First-principles data

compound & space group & case & theory & result \\
\hline
MoWGe$_{4}$ (110) surface & Cmme & thickness t = 8.1 Å & DFT-PBE & density of states within about 0.2 eV of the Fermi energy 0.515 states/eV per atom \\
sapphire (aluminum(III) oxide) & - & (10$\bar{1}$1) surface, thickness t = 7.9 Å & HSE06@PBE & ionization potential 8.73 eV \\